First-principles data

Sc2LiGa2 (P4/mbm); r²SCAN; volume 19 Å³/atom
monoclinic Li2MnBr5 (Cm); HSE; calculated widest gap near the Fermi level 2.068 eV; calculated gap between filled and empty levels 1.644 eV; largest spin moment on one atom 4.009 μB
monoclinic BaAg2SnS2Se2 (C2); r²SCAN; calculated smallest direct gap 1.001 eV
trigonal TiSi3TaC5 (P3m1), nitrogen substituting for carbon (site 2 of 5), 1 in 20; r2SCAN+D3(BJ)+SOC; substitution energy -1.5 eV
trigonal RuNi3Cu2(11-20) (P3m1), 5.1 Å film; GGA-PBEsol; surface energy 2.5 J/m2
trigonal SrLaCu2As2 (P-3m1), scandium substituting for strontium, 1 in 4; GGA-PBEsol; density of states within about 0.4 eV of the Fermi level 0.471 states/eV per atom
monoclinic HgSnS (P2_1/m); GGA-PBEsol; volume 26 Å³/atom
triclinic MgCd2Hg4Te7 (P1), aluminum substituting for cadmium (site 2 of 2), 1 in 4; LDA (remark: doubtful: it includes the strain energy of another functional's geometry); substitution energy 0.4 eV
ZrNH (F-43m), (110) surface, 5.3 Å film; r2SCAN+SOC; ionization potential 4.7 eV
monoclinic BaIrCu (C2/m); GGA-PBEsol; bulk modulus 65 GPa
orthorhombic BaBi5(1 0 0) (Immm), 7.6 Å film; WC (remark: doubtful: the cell's symmetry or starting geometry may have kept it from a lower structure); work function 3.8 eV
rhombohedral Ba3As2O8 (R-3m), phosphorus substituting for oxygen (2-fold site), 1 in 16; r²SCAN (remark: doubtful: differences from other cells or methods may come from unequal k-meshes, smearings or other settings); largest spin moment on one atom 0.358 μB
monoclinic Al8As7Sb (Cm); r²SCAN; lattice constant a 13.46 Å; lattice constant b 4.061 Å; lattice constant c 14.06 Å
tetragonal SrMg6Sn2 (P4/mmm); r2SCAN+SOC; density of states within about 0.4 eV of the Fermi level 0.333 states/eV per atom
tetragonal LaPdAuSn2 (P4/nmm), neutral antisite tin on the palladium sublattice, 30-atom cell, from the pure elements; MACE-MPA-0 (machine-learned potential); formation energy 1.9 eV
tetragonal Ba2SeTe (P4/mmm), neutral tellurium vacancy, 32-atom cell; HSE; net spin moment of the cell 0.000 μB; largest spin moment on one atom 0.000 μB
monoclinic Mg5NiO6 (C2/m), neutral oxygen vacancy (site 1 of 2), 36-atom cell, from the pure elements; optPBE-vdW; formation energy 6.2 eV
cubic BaBi3(3 1 1) (Pm-3m), 9.1 Å film; r2SCAN+SOC (remark: doubtful: it includes the strain energy of another functional's geometry); surface energy 0.3 J/m2
rhombohedral MgCd2ZnS4(11-20) (R3m), 8.0 Å film; HISS; calculated band gap 3.6 eV
NbIr (P4/mmm), (101) surface, 11.4 Å film; MS-B86bl (remark: doubtful: it includes the strain energy of another functional's geometry); surface energy 2.4 J/m2
Mg2Zn3S4Se (I-4m2); PET-MAD-S 1.6 (machine-learned potential) (remark: without LO-TO splitting); highest zone-center phonon 396 cm-1
ZnIn3AsSe4 (P1), Ge substituting for In (site 2 of 3), 1 in 12; r²SCAN; substitution energy 1.8 eV
tetragonal Ni5SiAs (P4/mmm); PBEsol+DMFT; largest lasting moment of a d shell in the paramagnet 0.061 μB; largest instantaneous moment of a d shell 0.998 μB
hexagonal HfAuAl(11-20) (P6_3/mmc), 6.7 Å film; PET-OMat-S (machine-learned potential); surface energy 1.5 J/m2